CdH<sub>12</sub>O<sub>9</sub>Te (R3), constrained to the MgH<sub>12</sub>TeO<sub>9</sub> lattice by evGW0@r2SCAN → calculated band gap 6.75 eV